Computed values

compound  symmetry  system  theory  remark  result
Y3GaN  No. 221  +0.8% uniaxial deformation along [001]  r²SCAN-L  -  density of states within about 0.2 eV of the Fermi level 0.386 states/eV per atom; energy relative to the unstrained cell 0.758 meV/atom; uniaxial stress, positive in tension 1.462 GPa
TaPd2Al  No. 65  -  HISS+SOC  -  volume 15.0 Å³ per atom
Al5PAs2Sb2  No. 44  -  DFT (PBEsol)  doubtful  mean electronic relative permittivity 10.48; long-wavelength refractive index (mean over directions) 3.237
Na2ScInBr6  No. 146  -  r2SCAN meta-GGA  -  density 3.588 g/cm³; mean distance to the nearest neighbour 2.768 Å; lattice constant a 7.360 Å; lattice constant c 20.28 Å; mean distance from the Na site to its 6 nearest neighbours 2.985 Å